Computed values

Task: estimate the r2SCAN result for cleavage through a sheet of Ta on Al sites in the (111) plane of Al in Fm-3m (3.63 Ta per nm² or 1 per 4 primitive cells of the plane, neutral cell, cut between atomic planes 2.30 Å apart).
Answer: decohesion energy without relaxation at a separation of 0.25 Å beyond the equilibrium interplanar spacing 0.165 J m-2, decohesion energy without relaxation at a separation of 0.45 Å beyond the equilibrium interplanar spacing 0.452 J m-2, decohesion energy without relaxation at a separation of 0.52 Å beyond the equilibrium interplanar spacing 0.562 J m-2, decohesion energy without relaxation at a separation of 0.65 Å beyond the equilibrium interplanar spacing 0.767 J m-2, decohesion energy without relaxation at a separation of 0.9 Å beyond the equilibrium interplanar spacing 1.121 J m-2 and decohesion energy without relaxation at a separation of 1.4 Å beyond the equilibrium interplanar spacing 1.626 J m-2

Q: What does PBEsol give for (0001) cleavage through a layer of substitutional Re on Co sites in Co in P63/mmc, No. 194 (4.78 Re atoms/nm² (1 per 4 primitive surface cells), charge-neutral supercell, cleaved between atomic layers 1.98 Å apart)?
A: The decohesion energy without relaxation at a separation of 0.25 Å beyond the equilibrium interplanar spacing is 0.463 J m-2, the decohesion energy without relaxation at a separation of 0.45 Å beyond the equilibrium interplanar spacing is 1.167 J m-2, the decohesion energy without relaxation at a separation of 0.54 Å beyond the equilibrium interplanar spacing is 1.512 J m-2, the decohesion energy without relaxation at a separation of 0.65 Å beyond the equilibrium interplanar spacing is 1.930 J m-2, the decohesion energy without relaxation at a separation of 0.9 Å beyond the equilibrium interplanar spacing is 2.815 J m-2 and the decohesion energy without relaxation at a separation of 1.4 Å beyond the equilibrium interplanar spacing is 4.100 J m-2.

Task: estimate the r2SCAN result for (111) cleavage through a layer of substitutional Be on Si sites in Si in Fd-3m, No. 227 (1.95 Be atoms/nm² (1 per 4 primitive surface cells), charge-neutral supercell, cleaved between atomic layers 2.36 Å apart).
Answer: decohesion energy without relaxation at a separation of 2.2 Å beyond the equilibrium interplanar spacing 2.746 J m-2 and unrelaxed cleavage energy at full separation 2.881 J m-2

Task: estimate the r2SCAN result for cleavage through a sheet of interstitial H in the (0001) plane of Ru in P63/mmc (15.79 H per nm² or 1 per primitive cell of the plane, neutral cell, cut between atomic planes 2.13 Å apart).
Answer: unrelaxed cleavage energy at full separation 3.595 J m-2

Q: What does r2SCAN give for cleavage through a sheet of S on Cu sites in the (111) plane of Cu in Fm-3m (4.52 S per nm² or 1 per 4 primitive cells of the plane, neutral cell, cut between atomic planes 2.06 Å apart)?
A: The unrelaxed cleavage energy at full separation is 2.147 J m-2.

Q: What does r2SCAN give for (111) cleavage through a layer of substitutional Ru on Pt sites in Pt in Fm-3m, No. 225 (3.72 Ru atoms/nm² (1 per 4 primitive surface cells), charge-neutral supercell, cleaved between atomic layers 2.27 Å apart) (remark: a lower, probably false magnetic state was set aside)?
A: The decohesion energy without relaxation at a separation of 0.25 Å beyond the equilibrium interplanar spacing is 0.367 J m-2, the decohesion energy without relaxation at a separation of 0.45 Å beyond the equilibrium interplanar spacing is 0.938 J m-2, the decohesion energy without relaxation at a separation of 0.65 Å beyond the equilibrium interplanar spacing is 1.528 J m-2, the decohesion energy without relaxation at a separation of 0.9 Å beyond the equilibrium interplanar spacing is 2.163 J m-2, the decohesion energy without relaxation at a separation of 1.4 Å beyond the equilibrium interplanar spacing is 3.001 J m-2 and the decohesion energy without relaxation at a separation of 2.2 Å beyond the equilibrium interplanar spacing is 3.556 J m-2.

Task: estimate the r2SCAN result for (211) cleavage of RuAl in Pm-3m, No. 221 (cleavage across an interplanar gap of 1.22 Å, exposing Ru and Al atoms on each side) (remark: r2SCAN probably overstates the clean faces' magnetism).
Answer: decohesion energy without relaxation at a separation of 1.4 Å beyond the equilibrium interplanar spacing 3.865 J m-2, decohesion energy without relaxation at a separation of 1.9 Å beyond the equilibrium interplanar spacing 4.701 J m-2, decohesion energy without relaxation at a separation of 2.6 Å beyond the equilibrium interplanar spacing 5.306 J m-2, decohesion energy without relaxation at a separation of 3.6 Å beyond the equilibrium interplanar spacing 5.600 J m-2 and unrelaxed cleavage energy at full separation 5.694 J m-2

Q: What does r2SCAN give for (111) cleavage of TiN in Fm-3m, No. 225 (cleavage between adjacent N and Ti planes spaced 1.22 Å apart) (remark: r2SCAN probably overstates the clean faces' magnetism)?
A: The decohesion energy without relaxation at a separation of 0.15 Å beyond the equilibrium interplanar spacing is 0.245 J m-2, the decohesion energy without relaxation at a separation of 0.3 Å beyond the equilibrium interplanar spacing is 0.869 J m-2, the decohesion energy without relaxation at a separation of 0.45 Å beyond the equilibrium interplanar spacing is 1.731 J m-2, the decohesion energy without relaxation at a separation of 0.6 Å beyond the equilibrium interplanar spacing is 2.712 J m-2, the decohesion energy without relaxation at a separation of 0.67 Å beyond the equilibrium interplanar spacing is 3.186 J m-2 and the decohesion energy without relaxation at a separation of 0.8 Å beyond the equilibrium interplanar spacing is 4.062 J m-2.